r2SCAN meta-GGA gives rhombohedral CaGa4Ni2Ru (space group R-3m, No. 166) a Fermi-level density of states of 0.47 per eV per atom.
r2SCAN meta-GGA predicts that orthorhombic SnTi (space group Pnma, No. 62) has a Fermi-level density of states of 0.31 per eV per atom.
r2SCAN meta-GGA gives monoclinic B4Ba2Pt5 (space group C2/m, No. 12) a Fermi-level density of states of 0.20 per eV per atom.
r2SCAN meta-GGA predicts that tetragonal Co2PtSc5 (space group I4/mcm, No. 140) has a Fermi-level density of states of 0.74 per eV per atom.
r2SCAN meta-GGA predicts that tetragonal HfMn3Pd12 (space group P4/mmm, No. 123) has a Fermi-level density of states of 0.63 per eV per atom.
r2SCAN meta-GGA gives Sr3Pd4Sn4 (space group Immm) a Fermi-level density of states of 0.46 per eV per atom.
r2SCAN meta-GGA gives Mg4Ni3Cu (space group P4/mmm) a Fermi-level density of states of 0.42 per eV per atom.
r2SCAN meta-GGA gives monoclinic Au2La4Pd5 (space group P2/m, No. 10) a Fermi-level density of states of 0.39 per eV per atom.
r2SCAN meta-GGA gives orthorhombic B2Li4O6Yb (space group Pnnm, No. 58) a Fermi-level density of states of 0.12 per eV per atom.
r2SCAN meta-GGA gives trigonal InNi2S3 (space group P-3m1, No. 164) a Fermi-level density of states of 0.22 per eV per atom.
r2SCAN meta-GGA gives orthorhombic Al5Co6Cr (space group Cmmm, No. 65) a Fermi-level density of states of 0.47 per eV per atom.
r2SCAN meta-GGA predicts that tetragonal Fe4IrZr5 (space group P4/mmm, No. 123) has a Fermi-level density of states of 0.73 per eV per atom.
r2SCAN meta-GGA gives tetragonal CuIn4Ir (space group P4/mmm, No. 123) a Fermi-level density of states of 0.46 per eV per atom.
r2SCAN meta-GGA gives rhombohedral HfN8Sc4Zr3 (space group R-3m, No. 166) a Fermi-level density of states of 0.24 per eV per atom.
r2SCAN meta-GGA predicts that tetragonal HfIr2LaTi (space group I-4m2, No. 119) has a Fermi-level density of states of 0.92 per eV per atom.
r²SCAN+rVV10 gives monoclinic AgSbTe3Tl (space group P21/m, No. 11) a Fermi-level density of states of 0.41 per eV per atom.
r2SCAN meta-GGA gives tetragonal IrRhV2 (space group P4/mmm, No. 123) a Fermi-level density of states of 0.82 per eV per atom.
r2SCAN meta-GGA predicts that orthorhombic B7FeY3 (space group Cmcm, No. 63) has a Fermi-level density of states of 0.18 per eV per atom.
r2SCAN meta-GGA gives orthorhombic CaPPd3 (space group Aea2, No. 41) a Fermi-level density of states of 0.29 per eV per atom.
r2SCAN meta-GGA predicts that cubic AlAu2Mg (space group Fm-3m, No. 225) has a Fermi-level density of states of 0.25 per eV per atom.
r2SCAN meta-GGA gives tetragonal CrGa3Pd12 (space group P4/mmm, No. 123) a Fermi-level density of states of 0.79 per eV per atom.
r2SCAN meta-GGA predicts that orthorhombic Ga2PdSc (space group Pnma, No. 62) has a Fermi-level density of states of 0.36 per eV per atom.
r2SCAN meta-GGA predicts that cubic GaMgMnRu (space group F-43m, No. 216) has a Fermi-level density of states of 0.28 per eV per atom.
r²SCAN+rVV10 gives rhombohedral Ba2Ga2SrZn2 (space group R-3m, No. 166) a Fermi-level density of states of 0.53 per eV per atom.
r2SCAN meta-GGA gives monoclinic Ge4Sc2Ti3 (space group P21/c, No. 14) a Fermi-level density of states of 0.64 per eV per atom.
r2SCAN meta-GGA predicts that tetragonal CoFeP (space group P4/nmm, No. 129) has a Fermi-level density of states of 0.37 per eV per atom.
r2SCAN meta-GGA gives orthorhombic Cu2NiS4 (space group Imma, No. 74) a Fermi-level density of states of 0.60 per eV per atom.
r2SCAN meta-GGA gives MgTiCu4In2 (space group P4/mmm) a Fermi-level density of states of 0.20 per eV per atom.
r2SCAN meta-GGA predicts that cubic BIr6Mn2 (space group Fm-3m, No. 225) has a Fermi-level density of states of 0.68 per eV per atom.
r2SCAN meta-GGA gives cubic AuBiPdRh (space group F-43m, No. 216) a Fermi-level density of states of 0.74 per eV per atom.
r2SCAN meta-GGA gives tetragonal IrRh5Zn4 (space group P4/mmm, No. 123) a Fermi-level density of states of 0.54 per eV per atom.
r2SCAN meta-GGA gives tetragonal AgCa5Pt2 (space group I4/mcm, No. 140) a Fermi-level density of states of 0.63 per eV per atom.